crystal  symmetry  functional  absorption cross section per unit volume of a small sphere in water from 400 to 700 nm [μm²/μm³]  absorption cross section per unit volume of a small sphere in water from 700 to 1350 nm [μm²/μm³]
monoclinic SrAg3In9  C2/m, monoclinic  r2SCAN  7.6  2.0
monoclinic La5Sn  C2/m, monoclinic  r2SCAN  16  3.8
Sr2ZnGa  P21/m  r2SCAN  32  7.9
tetragonal Ca2Ni4ZnSn3  P-4m2, tetragonal  r2SCAN  28  6.2
trigonal RhIrPd  P-3m1, trigonal  r2SCAN  7.7  1.5
CaLaRh  P3m1  r2SCAN+rVV10  22  6.7
Ba2PtP2  C2/m  r2SCAN+rVV10  15  7.3
orthorhombic Mg2Au9Zn3  C222, orthorhombic  r2SCAN  17  2.5
Pd2AuSn4  R-3m  r2SCAN  12  4.0
Sc4Pd3Au  R-3m  r2SCAN  31  6.7
Ni2BiAs  Pbcm  r2SCAN  17  3.8
tetragonal Y2Au3Ga4Al  P-4m2, tetragonal  r2SCAN  15  6.4
cubic Ti4Rh2N  Fd-3m, cubic  r2SCAN  9.5  4.8
cubic YScAgGa  F-43m, cubic  r2SCAN  17  6.3
monoclinic Pd6AuBi2  C2/m, monoclinic  r2SCAN  16  5.1
BaSrPtGe  R3m  r2SCAN+rVV10  36  8.3